formula & space group & system & method & remark & result \\
\hline
trigonal CdIn2Pd2(0001) surface & P-3m1, No. 164 & - & DFT (r2SCAN) & on (0001), S next to In, H to Pd & ΔE‡_diss(H2S*, r²SCAN) 0.16 eV; DFT-r2SCAN transition-state energy for bond cleavage in H2S -0.037 eV; EFS(H2S dissociation, adjacent fragments, r²SCAN) -0.67 eV \\
trigonal In2Pd2Tl(0001) surface & P-3m1, No. 164 & - & DFT (r2SCAN) & on (0001), next to Pd & ΔE‡_diss(H2S*, r²SCAN) 0.26 eV; DFT-r2SCAN transition-state energy for bond cleavage in H2S -0.263 eV \\
W2Ni3Si & P63/mmc & (11-20) surface & DFT (r2SCAN) & on (11−20), S nearest to Ni and W, H to Ni & ΔE‡_diss(H2S*, r²SCAN) 0.10 eV \\
monoclinic Ga3Pd7(1 1 -2) surface & C2/m, No. 12 & - & DFT (r2SCAN) & on (11−2), next to Pd & ΔE‡_diss(H2S*, r²SCAN) 0.18 eV; EFS(H2S dissociation, adjacent fragments, r²SCAN) -1.48 eV; DFT-r2SCAN transition-state energy for bond cleavage in H2S -0.576 eV \\
orthorhombic Ni2SiTi(1 0 1) surface & Pnma, No. 62 & - & DFT (r2SCAN) & on (101), S next to Ti, H to Ni and Ti & ΔE‡_diss(H2S*, r²SCAN) 0.20 eV; DFT-r2SCAN transition-state energy for bond cleavage in H2S -0.862 eV \\
hexagonal Pd2Ge & P-62m & (0001) surface & DFT (r2SCAN) & on the Pd3Ge side of (0001), next to Pd & ΔE‡_diss(H2S*, r²SCAN) 0.29 eV; DFT-r2SCAN transition-state energy for bond cleavage in H2S -0.324 eV; EFS(H2S dissociation, adjacent fragments, r²SCAN) -0.92 eV \\
hexagonal GaPt2Si2(10-10) surface & P6_3/mmc, No. 194 & - & DFT (r2SCAN) & on (10−10), nearest to Si & ΔE‡_diss(H2S*, r²SCAN) 0.10 eV; DFT-r2SCAN transition-state energy for bond cleavage in H2S -0.308 eV \\
orthorhombic Ga4NdNi(0 1 0) surface & Cmcm, No. 63 & - & DFT (r2SCAN) & on (010), S next to Nd, H to Ga and Nd & ΔE‡_diss(H2S*, r²SCAN) 0.25 eV; EFS(H2S dissociation, adjacent fragments, r²SCAN) -1.45 eV; DFT-r2SCAN transition-state energy for bond cleavage in H2S -0.581 eV \\
tetragonal Pd5SiSn(1 1 2) surface & P4/mmm, No. 123 & - & DFT (r2SCAN) & on (112), nearest to Pd & ΔE‡_diss(H2S*, r²SCAN) 0.12 eV; DFT-r2SCAN transition-state energy for bond cleavage in H2S -0.77 eV; EFS(H2S dissociation, adjacent fragments, r²SCAN) -1.29 eV \\
FePt5 & Cmmm & (131) surface & DFT (r2SCAN) & on (131), next to Pt & ΔE‡_diss(H2S*, r²SCAN) 0.11 eV; EFS(H2S dissociation, adjacent fragments, r²SCAN) -1.39 eV; DFT-r2SCAN transition-state energy for bond cleavage in H2S -0.719 eV \\
monoclinic BaBi2Pd2(1 0 0) surface & P2_1/m, No. 11 & - & DFT (r2SCAN) & on (100), S next to Ba, H to Pd & ΔE‡_diss(H2S*, r²SCAN) 0.05 eV; EFS(H2S dissociation, adjacent fragments, r²SCAN) -1.16 eV \\
monoclinic Hf3Ni7Si4(1 1 2) surface & C2/m, No. 12 & - & DFT (r2SCAN) & on (112), S nearest to Hf, H to Ni & ΔE‡_diss(H2S*, r²SCAN) 0.23 eV; DFT-r2SCAN transition-state energy for bond cleavage in H2S -0.763 eV \\
tetragonal CaHg5Pd(1 0 0) surface & P4/mmm, No. 123 & - & DFT (r2SCAN) & on (100), S next to Ca, H to Pd & ΔE‡_diss(H2S*, r²SCAN) 0.19 eV; EFS(H2S dissociation, adjacent fragments, r²SCAN) -0.70 eV; DFT-r2SCAN transition-state energy for bond cleavage in H2S -0.296 eV \\
orthorhombic GaPdSm(1 0 1) surface & Pnma, No. 62 & - & DFT (r2SCAN) & on (101), S nearest to Pd and Sm, H to Pd & ΔE‡_diss(H2S*, r²SCAN) 0.17 eV; DFT-r2SCAN transition-state energy for bond cleavage in H2S -0.602 eV \\
orthorhombic Al4HoNi(0 1 0) surface & Cmcm, No. 63 & - & DFT (r2SCAN) & on (010), next to Ho & ΔE‡_diss(H2S*, r²SCAN) 0.27 eV; DFT-r2SCAN transition-state energy for bond cleavage in H2S -0.599 eV \\
tetragonal FePt8(3 0 1) surface & I4/mmm, No. 139 & - & DFT (r2SCAN) & on (301), next to Pt & ΔE‡_diss(H2S*, r²SCAN) 0.10 eV; EFS(H2S dissociation, adjacent fragments, r²SCAN) -1.70 eV; DFT-r2SCAN transition-state energy for bond cleavage in H2S -0.801 eV \\
hexagonal LaPPd(10-12) surface & P6_3/mmc, No. 194 & - & DFT (r2SCAN) & on (10−12), next to La and Pd & ΔE‡_diss(H2S*, r²SCAN) 0.02 eV; EFS(H2S dissociation, adjacent fragments, r²SCAN) -1.62 eV \\
orthorhombic BPd2(1 1 0) surface & Pnnm, No. 58 & - & DFT (r2SCAN) & on (110), next to Pd & ΔE‡_diss(H2S*, r²SCAN) 0.16 eV; EFS(H2S dissociation, adjacent fragments, r²SCAN) -1.44 eV; DFT-r2SCAN transition-state energy for bond cleavage in H2S -0.757 eV \\
MgPd6In & I4mm & (114) surface & DFT (r2SCAN) & on the first side of (114), next to Pd & ΔE‡_diss(H2S*, r²SCAN) 0.04 eV; DFT-r2SCAN transition-state energy for bond cleavage in H2S -0.667 eV \\
monoclinic GeNi4Si3(0 1 2) surface & P2_1/m, No. 11 & - & DFT (r2SCAN) & on (012), nearest to Si & ΔE‡_diss(H2S*, r²SCAN) 0.09 eV; DFT-r2SCAN transition-state energy for bond cleavage in H2S -0.323 eV \\
hexagonal BNaPd3(0001) surface & P6/mmm, No. 191 & - & DFT (r2SCAN) & on (0001), next to Pd & ΔE‡_diss(H2S*, r²SCAN) 0.03 eV; EFS(H2S dissociation, adjacent fragments, r²SCAN) -2.06 eV; DFT-r2SCAN transition-state energy for bond cleavage in H2S -0.707 eV \\
orthorhombic Au5Pd2Zn(2 0 1) surface & Pbam, No. 55 & - & DFT (r2SCAN) & on (201), S next to Pd and Zn, H to Pd & ΔE‡_diss(H2S*, r²SCAN) 0.58 eV; DFT-r2SCAN transition-state energy for bond cleavage in H2S -0.182 eV \\